DFT results

Calculations on CH₂F₂ adsorbed on the clean NiSi(010) surface, indexed in the Pnma setting with b shortest (coverage 0.89 per nm², intact) with r2SCAN+rVV10 (remark: the thin slab distorts; the surface is metastable, as it has a lower form; at best metastable, as a reacted form is lower in r2SCAN+rVV10) yield a shortest nonbonded distance from adsorbate F to surface Ni of 2.52 Å, a largest change in C-F bond length on adsorption of 0.015 Å and a largest change in C-H bond length on adsorption of 0.002 Å.